Task: estimate the HISS result for Rh₄NiCu₅ (#156) (at the lattice parameters of Co₄NiCu₅).
Answer: calculated energy band gap 0.00 eV

Q: What does GW (G0W0@r2SCAN) give for In₃AlAs₂Sb₂ (#115) (at the lattice parameters of In₃AlP₂Sb₂)?
A: The calculated direct gap E_g,dir is 0.985 eV.

Q: What does SevenNet-l3i5 (machine-learned potential) give for Ba2LaRuO6 (R-3) (-1.6% uniaxial strain along [1-100])?
A: The E(ε) − E(0) is 0.008 meV/atom and the uniaxial stress σ (positive in tension) is -0.376 GPa.

Task: estimate the PBEsol result for La₄InTe₂S (#139).
Answer: atomic volume 31.0 A^3/atom

Q: What does rev-vdW-DF2 give for CuSiO3 (Pmma) (-0.8% biaxial strain in the (001) plane) (remark: not the ground state)?
A: The net magnetization is 0.20 μ_B/atom.

Task: estimate the rMS-RPBEl result for U₂Fe₂Ga (#127) (remark: doubtful: it includes the strain energy of another functional's geometry).
Answer: E_form -0.07 eV atom⁻¹

Q: What does PBEsol give for Nb₂Co₃Al₃ (#99) (+0.75% [110] uniaxial strain)?
A: The average DOS within approximately ±0.2 eV of the Fermi level is 0.707 states/eV per atom, the E(ε) − E(0) is 0.545 meV/atom and the uniaxial stress σ (positive in tension) is 2.004 GPa.

Q: What does MACE-MPA-0 (machine-learned potential) give for Hg₂Cd₆S₇Se (#156)?
A: The atomic volume is 27.0 A^3/atom.

Q: What does r2SCAN give for Hg3ZnSTe3 (R3m)?
A: The atomic volume is 31.1 A^3/atom.

Task: estimate the MS1 result for InSbSTe2 (Cm) (remark: doubtful: it relaxed to a cell whose proportions differ from the given one's by over 8%).
Answer: average DOS within approximately ±0.2 eV of the Fermi level 0.480 states/eV per atom

Task: estimate the HSE06 result for Nb₂NiAs (#11).
Answer: K_0 216 GPa

Task: estimate the PBEsol result for 4H-SiC (applied [1-100]–[0001] shear of +2.4%).
Answer: calculated direct gap E_g,dir 3.221 eV
Experiment gives unstrained SiC (3C, F-43m) a smallest direct gap of 6.0 eV (298 K).

Q: What does r2SCAN give for LiTaO₃ (#62) (under 3 GPa) (remark: doubtful)?
A: The hole effective mass (harmonic mean over directions) is 3.512 m_e.

Q: What does PBEsol give for InAlO3 (P63/mmc)?
A: The calculated energy band gap is 2.27 eV.

Task: estimate the r2SCAN result for CeCu2Si2 (I4/mmm) (remark: without LO-TO splitting).
Answer: maximum zone-center phonon frequency (no LO-TO splitting) 430 cm⁻¹

Q: What does HSE06 give for ordered Tl₂S₀.₅Se₀.₅ (#12)?
A: The average DOS within approximately ±0.2 eV of the Fermi level is 0.041 states/eV per atom.

Q: What does r2SCAN+rVV10 give for Mn₃Sn (#194) (remark: doubtful)?
A: The orbital magnetic moment of the most magnetic element is 0.007 μ_B.

Q: What does r2SCAN give for SrBi₂S₆ (#162)?
A: The density is 4.570 g/cc, the mean NN distance is 2.668 angstrom, the length of lattice vector a is 6.679 angstrom, the unit-cell parameter c is 6.565 angstrom and the average nearest-neighbor distance at the 2-coordinate S site is 2.622 angstrom.

Task: estimate the r2SCAN result for Cu₂Al₅ (#166) (+0.8% (0001) biaxial strain).
Answer: atomic volume 14.6 A^3/atom

Q: What does r2SCAN give for CuAu-ordered AgInSe₂ (#115)?
A: The energy relative to the ordered I-42d structure is 11.78 meV/atom.

Q: What does HSE06 give for CsVN₂ (#227) (-1% [110] uniaxial strain)?
A: The atomic volume is 17.7 A^3/atom.

Q: What does PBEsol give for SnGe₅ (#11)?
A: The atomic volume is 24.8 A^3/atom.

Q: What does r2SCAN give for IrCuZn₆ (#25)?
A: The average DOS within approximately ±0.2 eV of the Fermi level is 0.281 states/eV per atom, the G_H is 52.42 GPa, the Young's modulus E in the Hill approximation is 139.1 GPa, the ν_VRH is 0.327, the aggregate compressional wave velocity V_P is 4.513 km/s and the isotropic aggregate V_S is 2.289 km/s.

Task: estimate the PBEsol result for SnPb2STe2 (C2/c) (remark: doubtful: it relaxed to a cell whose proportions differ from the given one's by over 8%).
Answer: energy relative to the ordered Imm2 structure 0.997 meV/atom